We ran HSE06+D3(BJ) on C2H3AuClN (P21/m) (at 2 GPa) and found that its calculated minimum direct energy gap is 4.359 eV.

When InGa3Te2Se2 (Cm) (-1% uniaxial strain along [010]) is calculated with PET-OMat-S+D3(BJ) (machine-learned potential), the V/N is 28.3 Å3/atom.

We ran LDA on Ba<sub>4</sub>Ga<sub>3</sub>Si (Pmm2) and found that its density of states N(E) averaged over approximately E<sub>F</sub> ± 0.2 eV is 1.063 states/eV per atom.

We ran r²SCAN+rVV10 on CoI<sub>3</sub> (C2/m) (+0.8% uniaxial deformation along [010]) and found that its calculated E<sub>g</sub> is 0.85 eV.

We ran r²SCAN on Li<sub>2</sub>SSe<sub>3</sub>Ta<sub>2</sub> (P3m1) and found that its Voigt–Reuss–Hill shear modulus is 55.09 GPa, its isotropic Young's modulus in the Voigt–Reuss–Hill (VRH) scheme is 134.2 GPa, its stiffness matrix element C11 is 182.5 GPa, its stiffness matrix element C12 is 46.10 GPa and its stiffness matrix element C13 is 37.08 GPa.

We ran vdW-DF on Pb<sub>7</sub>Se<sub>6</sub>Te (R3m) and found that its direction-averaged hole mass m<sub>h</sub> (harmonic mean) is 0.726 m0.

When AgCu<sub>2</sub>GaS<sub>4</sub> (Pmn2<sub>1</sub>) (-3% uniaxial deformation along [001]) is calculated with PBEsol, the V/N is 18.6 Å3/atom.

We ran r²SCAN on Ti4IrNi3 (R-3m) (-1.6% biaxial strain in the (0001) plane) and found that its lattice constant a is 4.193 Å, its lattice parameter c is 21.40 Å, its density ρ is 8.557 g/cc, its mean NN distance is 2.534 Å, its shortest Ir–neighbor distance in the first coordination shell is 2.617 Å and its first-shell Ir bond distance (max.) is 2.906 Å.

We ran PBEsol on BaPb<sub>2</sub>Te<sub>4</sub>Tl<sub>2</sub> (C2/m) and found that its calculated minimum direct energy gap is 0.755 eV.

When AlCa<sub>2</sub>NbO<sub>6</sub> (Fm-3m) is calculated with r²SCANh, the calculated minimum direct energy gap is 4.349 eV.

When C<sub>9</sub>H<sub>5</sub>F<sub>3</sub>MoO<sub>3</sub> (P1) (at 4 GPa) is calculated with HSE06+D3(BJ), the calculated E<sub>g</sub> is 4.24 eV.

When Co<sub>3</sub>GeOs<sub>2</sub> (P-3m1) is calculated with PBEsol, the V/N is 12.1 Å3/atom.